Computed values

At the hybrid DFT (HSE06) level, a neutral Se monovacancy (V_{Se}) in tetragonal Zn4CdSe5 (space group I-4m2) shows a ΔM_tot per vacancy of 0.00 Bohr magnetons.